Calculated properties

Na5PaS5 [C2/m], temp. 300 K by DFT-r2SCAN → median mean free path Λ of thermal energy carriers 25 nm, median velocity of the phonons responsible for heat conduction 2.2 km s⁻¹, median phonon scattering time for heat-carrying modes 10 ps
GeNaNd3S7 [P63], temp. 600 K by DFT-r2SCAN → median mean free path Λ of thermal energy carriers 20 nm, median velocity of the phonons responsible for heat conduction 2.6 km s⁻¹, median phonon scattering time for heat-carrying modes 6.6 ps
CsCrP2O7 [P21/c], at 300 K by r²SCAN+U → median mean free path Λ of thermal energy carriers 5.8 nm, median velocity of the phonons responsible for heat conduction 1.9 km s⁻¹, median phonon scattering time for heat-carrying modes 4.9 ps
Rb2TeSe2 [Cmc21], at 300 K by r²SCAN+rVV10 → median mean free path Λ of thermal energy carriers 9.4 nm, median velocity of the phonons responsible for heat conduction 1.5 km s⁻¹, median phonon scattering time for heat-carrying modes 5.7 ps
Sr3SbBO3 [P63/mmc], at 300 K by DFT-r2SCAN → median mean free path Λ of thermal energy carriers 24 nm, median velocity of the phonons responsible for heat conduction 2.4 km s⁻¹, median phonon scattering time for heat-carrying modes 10 ps
ScOBr [Pmmn], at 600 K by r²SCAN+rVV10 → median mean free path Λ of thermal energy carriers 2.5 nm, median velocity of the phonons responsible for heat conduction 3.1 km s⁻¹, median phonon scattering time for heat-carrying modes 0.93 ps
AlO5TiY [Pbam], temp. 600 K by DFT-r2SCAN → median mean free path Λ of thermal energy carriers 13 nm, median velocity of the phonons responsible for heat conduction 3.9 km s⁻¹, median phonon scattering time for heat-carrying modes 3.1 ps
Cs8Ta6O19 [I4/m], at 300 K by DFT-r2SCAN → median mean free path Λ of thermal energy carriers 7.5 nm, median velocity of the phonons responsible for heat conduction 1.3 km s⁻¹, median phonon scattering time for heat-carrying modes 6.4 ps
FeNd3O6 [Cmc21], temp. 600 K by r²SCAN+U → median mean free path Λ of thermal energy carriers 27 nm, median velocity of the phonons responsible for heat conduction 2.7 km s⁻¹, median phonon scattering time for heat-carrying modes 7.5 ps
Sm2O2Se [P-3m1], at 300 K by DFT-r2SCAN → median mean free path Λ of thermal energy carriers 46 nm, median velocity of the phonons responsible for heat conduction 2.4 km s⁻¹, median phonon scattering time for heat-carrying modes 19 ps
ScSe3Y [Pnma], temp. 600 K by DFT-r2SCAN → median mean free path Λ of thermal energy carriers 3.3 nm, median velocity of the phonons responsible for heat conduction 1.8 km s⁻¹, median phonon scattering time for heat-carrying modes 2.1 ps
VCoSi [F-43m], at 300 K by DFT-r2SCAN → median mean free path Λ of thermal energy carriers 65 nm, median velocity of the phonons responsible for heat conduction 4.0 km s⁻¹, median phonon scattering time for heat-carrying modes 16 ps
In2Se4Te [I4/m], temp. 600 K by r²SCAN+rVV10 → median mean free path Λ of thermal energy carriers 24 nm, median velocity of the phonons responsible for heat conduction 1.6 km s⁻¹, median phonon scattering time for heat-carrying modes 14 ps
YPaSe4 [C2/m], at 600 K by r²SCAN+rVV10 → median mean free path Λ of thermal energy carriers 27 nm, median velocity of the phonons responsible for heat conduction 2.1 km s⁻¹, median phonon scattering time for heat-carrying modes 12 ps
La2OSe2 [Pnma], temp. 600 K by r²SCAN+rVV10 → median mean free path Λ of thermal energy carriers 9.5 nm, median velocity of the phonons responsible for heat conduction 1.9 km s⁻¹, median phonon scattering time for heat-carrying modes 4.9 ps
ZrSi2 [Cmcm], at 600 K by DFT-r2SCAN → median mean free path Λ of thermal energy carriers 20 nm, median velocity of the phonons responsible for heat conduction 3.7 km s⁻¹, median phonon scattering time for heat-carrying modes 5.0 ps
chalcopyrite zinc silicon diarsenide, temp. 600 K by DFT-r2SCAN → median mean free path Λ of thermal energy carriers 110 nm, median velocity of the phonons responsible for heat conduction 2.8 km s⁻¹, median phonon scattering time for heat-carrying modes 33 ps
BaCoN3 [C2/m], temp. 300 K by DFT-r2SCAN → median mean free path Λ of thermal energy carriers 19 nm, median velocity of the phonons responsible for heat conduction 2.0 km s⁻¹, median phonon scattering time for heat-carrying modes 8.1 ps
Y2Cl3 (diyttrium trichloride) [C2/m], temp. 300 K by r²SCAN+rVV10 → median mean free path Λ of thermal energy carriers 23 nm, median velocity of the phonons responsible for heat conduction 2.2 km s⁻¹, median phonon scattering time for heat-carrying modes 10 ps
Cs4SiTe4 [P-43n], temp. 300 K by r²SCAN+rVV10 → median mean free path Λ of thermal energy carriers 16 nm, median velocity of the phonons responsible for heat conduction 1.2 km s⁻¹, median phonon scattering time for heat-carrying modes 11 ps
NiO6Pt2Zn [Cmmm], temp. 300 K by r²SCAN+U → median mean free path Λ of thermal energy carriers 120 nm, median velocity of the phonons responsible for heat conduction 3.3 km s⁻¹, median phonon scattering time for heat-carrying modes 31 ps
Mn3Pt [P-4m2], temp. 300 K by DFT-r2SCAN → median mean free path Λ of thermal energy carriers 12 nm, median velocity of the phonons responsible for heat conduction 2.1 km s⁻¹, median phonon scattering time for heat-carrying modes 5.8 ps
Sr2Cu3O4Cl2 [I4/mmm], at 300 K by DFT-r2SCAN → median mean free path Λ of thermal energy carriers 15 nm, median velocity of the phonons responsible for heat conduction 2.8 km s⁻¹, median phonon scattering time for heat-carrying modes 5.9 ps
Cu2Na2S4Zr [C2/m], temp. 300 K by DFT-r2SCAN → median mean free path Λ of thermal energy carriers 12 nm, median velocity of the phonons responsible for heat conduction 2.8 km s⁻¹, median phonon scattering time for heat-carrying modes 4.3 ps
monazite-type calcium selenate, temp. 300 K by DFT-r2SCAN → median mean free path Λ of thermal energy carriers 5.6 nm, median velocity of the phonons responsible for heat conduction 2.5 km s⁻¹, median phonon scattering time for heat-carrying modes 2.3 ps
InGa2N3 [Cmc21], at 300 K by DFT-r2SCAN → median mean free path Λ of thermal energy carriers 440 nm, median velocity of the phonons responsible for heat conduction 3.4 km s⁻¹, median phonon scattering time for heat-carrying modes 95 ps
AlBiS3 [P21/c], temp. 300 K by r²SCAN+rVV10 → median mean free path Λ of thermal energy carriers 37 nm, median velocity of the phonons responsible for heat conduction 1.9 km s⁻¹, median phonon scattering time for heat-carrying modes 20 ps
CaIn2TiO6 [R3], at 300 K by DFT-r2SCAN → median mean free path Λ of thermal energy carriers 76 nm, median velocity of the phonons responsible for heat conduction 3.4 km s⁻¹, median phonon scattering time for heat-carrying modes 19 ps
CaAl2Si2-type BaCd2As2 [P-3m1], at 300 K by r²SCAN+rVV10 → median mean free path Λ of thermal energy carriers 56 nm, median velocity of the phonons responsible for heat conduction 1.9 km s⁻¹, median phonon scattering time for heat-carrying modes 29 ps
wurtzite indium monoarsenide, temp. 600 K by r²SCAN+rVV10 → median mean free path Λ of thermal energy carriers 150 nm, median velocity of the phonons responsible for heat conduction 2.1 km s⁻¹, median phonon scattering time for heat-carrying modes 68 ps
BaMnO2Br [Cmcm], at 600 K by r²SCAN+U → median mean free path Λ of thermal energy carriers 5.1 nm, median velocity of the phonons responsible for heat conduction 2.5 km s⁻¹, median phonon scattering time for heat-carrying modes 1.5 ps
BCr3O6 [Pnma], temp. 600 K by r²SCAN+U → median mean free path Λ of thermal energy carriers 53 nm, median velocity of the phonons responsible for heat conduction 4.8 km s⁻¹, median phonon scattering time for heat-carrying modes 9.4 ps